Calculations on Co6 Cu1 (#166) with GGA-PBEsol yield a lattice constant a of 2.455 Å, a lattice constant c of 42.37 Å, a density of 9.393 g/cm³, a mean distance to the nearest neighbour of 2.427 Å, a shortest distance from Co to its first shell of neighbours of 2.415 Å and a longest distance from Co to its first shell of neighbours of 2.529 Å.
Calculations on Al1 Ga1 N4 Sc2 (#123) with GGA-PBEsol yield a density of 4.935 g/cm³, a mean distance to the nearest neighbour of 2.137 Å, a lattice constant a of 3.060 Å, a lattice constant c of 8.717 Å and a mean distance from the Ga site to its 6 nearest neighbours of 2.194 Å.
Calculations on Mo2 S1 Se7 W2 (#156) with GFN1-xTB (tight binding) yield a computed band gap of 1.0 eV.
Calculations on Ca1 O9 Sr2 Ta3 (#123) with PW91 (remark: doubtful) yield a density of states within about 0.4 eV of the Fermi level of 0.222 states/eV per atom.
With LDA, we obtain for Ba2BiTaO6 (R-3) (remark: doubtful: it includes the strain energy of another functional's geometry) an energy relative to the Amm2 structure of -150.0 meV/atom.
Calculations on a 2D form of In2 S1 Se1 with GGA-PBEsol yield a lattice constant a of 3.919 Å, a mean distance to the nearest neighbour of 2.580 Å and a height between the outermost atoms of 5.249 Å.
With GGA-PBEsol, we obtain for In5AlN4As2 (Cm) (remark: doubtful) an elastic Debye temperature of 323.1 K.
With GGA-PBEsol, we obtain for β-divanadium nitride (#162) a volume of 10 Å³ per atom.
Calculations on F4 Li4 Ni3 O3 (#139) with PBE+U yield a largest spin moment on one atom of 1.750 μB.
Calculations on Ag1 Cu5 Ni1 Pt1 (#25) (under uniaxial strain of +1.5% in the [001] direction) with EAM (force field) yield an energy relative to the unstrained cell of 0.519 meV/atom and a uniaxial stress, positive in tension of 0.895 GPa.
Calculations on Ge1 O4 Si1 (#65) ((001) plane strained biaxially by -1.5%) with GGA-PBEsol yield a lattice constant a of 5.971 Å, a lattice constant b of 6.037 Å, a lattice constant c of 2.810 Å, a density of 5.399 g/cm³, a mean distance to the nearest neighbour of 1.795 Å and a shortest distance from Ge to its first shell of neighbours of 1.860 Å.
With PBE+D3(BJ), we obtain for Mo3ReS5Se3 (P3m1) (-0.8% biaxial strain in the (0001) plane) a volume of 18 Å³ per atom.
Calculations on B3 N2 Sb1 (#187) with rev-vdW-DF2 yield a lowest optical phonon at the zone centre (negative if imaginary) of -475.0 cm⁻¹.
With revPBE, we obtain for In3 Ru1 (#136) (under uniaxial strain of +1.5% in the [001] direction) a computed smallest direct gap of 0.623 eV.
With PBE0@PBE, we obtain for a sheet of Bi2Ga2SeTe2S3 a computed smallest direct gap of 1.470 eV.
With rev-vdW-DF2, we obtain for As2 Ca2 O1 Sr2 (#35) ((100) plane strained biaxially by -1%) a computed band gap of 1.1 eV.